compound	space group	system	method	result
Sn$_2$Pb$_3$SeTe$_4$	R$\bar{3}$m, rhombohedral	(11$\bar{2}$0) plane strained biaxially by +1.6%	DFT (PBEsol)	elastic strain energy 4.505 meV atom⁻¹; average in-plane stress (tensile positive) 1.396 GPa
SnSi$_2$Ge$_3$	I$\bar{4}$m2, tetragonal	uniaxially strained by -1% along [001]	WC	elastic strain energy 0.673 meV atom⁻¹; uniaxial stress (tension positive) -0.866 GPa
chalcopyrite MgSiP$_2$	-	uniaxial strain ∥ [110]: +2%, transverse dimensions constant	DFT (r2SCAN)	elastic strain energy 3.427 meV atom⁻¹; uniaxial stress (tension positive) 2.601 GPa
ZnCaLi$_2$Rb$_2$Se$_4$	C222, orthorhombic	+1.12% shear deformation between [010] and [001]	DFT (r2SCAN)	elastic strain energy 0.064 meV atom⁻¹; τ 0.066 GPa
ordered Cs$_{0.5}$Rb$_{0.5}$LaO$_2$	P$\bar{6}$m2, hexagonal	(0001) plane strained biaxially by -1.5%	DFT (r2SCAN)	elastic strain energy 5.643 meV atom⁻¹; average in-plane stress (tensile positive) -3.006 GPa
L12 CuAu$_3$	-	uniaxially strained by -4.5% along [111]	EAM (force field)	elastic strain energy 15.66 meV atom⁻¹; uniaxial stress (tension positive) -7.217 GPa
Mg2CdO3	P-3m1	-1.6% biaxial strain in the (10-10) plane	DFT (r2SCAN)	elastic strain energy 6.083 meV atom⁻¹; average in-plane stress (tensile positive) -5.647 GPa
InZnAsSe	R3m, rhombohedral	(0001) in-plane biaxial strain of +1%, no out-of-plane cell relaxation	DFT (r2SCAN)	elastic strain energy 2.090 meV atom⁻¹; average in-plane stress (tensile positive) 1.357 GPa
InBN2	P-4m2	+1.5% biaxial strain in the (110) plane, other dimensions held	DFT (r2SCAN)	elastic strain energy 6.788 meV atom⁻¹; average in-plane stress (tensile positive) 7.476 GPa
Cd$_3$Mg$_3$Se$_2$Te$_4$	P3m1, trigonal	(0001) plane strained biaxially by +1%	DFT (LDA)	elastic strain energy 1.414 meV atom⁻¹; average in-plane stress (tensile positive) 0.707 GPa
CdHg2Zn2Se5	I-4m2	-2% biaxial strain in the (001) plane	DFT (PBEsol)	elastic strain energy 3.508 meV atom⁻¹; average in-plane stress (tensile positive) -1.100 GPa
zinc-blende MgSe	F-43m	-2.25% biaxial strain in the (110) plane	DFT (r2SCAN)	elastic strain energy 6.978 meV atom⁻¹; average in-plane stress (tensile positive) -1.830 GPa
Zn2Hg2SeTe3	P3m1	-1.6% biaxial strain in the (10-10) plane	PET-MAD-S 1.6 (machine-learned potential)	elastic strain energy 3.639 meV atom⁻¹; average in-plane stress (tensile positive) -1.230 GPa
gallium sulfide (GaS)	R$\bar{3}$m, rhombohedral	+1.12% shear deformation between [1$\bar{1}$00] and [0001]	PET-OMat-S+D3(BJ) (machine-learned potential)	elastic strain energy 0.099 meV atom⁻¹; τ 0.117 GPa
trigonal Se	P3121	+1.12% shear strain between [0001] and [1-100]	r2SCAN+D3(BJ)	elastic strain energy 0.232 meV atom⁻¹; τ 0.249 GPa
B3 BeTe	-	uniaxially strained by +0.5% along [001]	GFN1-xTB (tight binding)	elastic strain energy 0.173 meV atom⁻¹; uniaxial stress (tension positive) 0.527 GPa